{"compound": "C20H14N2", "space_group": "P-1", "method": "r²SCAN + spin-orbit coupling", "r²SCAN bandgap including SOC [eV]": 2.99}
{"compound": "KPuSe2", "space_group": "R-3m", "method": "r²SCAN+rVV10", "ΔE_f [eV/atom]": -1.84}
{"compound": "CaBPO5", "space_group": "P3121", "method": "r2SCAN", "energy offset between the first and second valence bands [eV]": 0.78}
{"compound": "Ta4Ru5Al", "space_group": "P4/mmm", "method": "r2SCAN", "elastic constant C11 [GPa]": 416, "elastic constant C12 [GPa]": 161, "elastic constant C13 [GPa]": 207, "elastic constant C33 [GPa]": 341, "elastic constant C44 [GPa]": 88.8, "elastic constant C66 [GPa]": 101}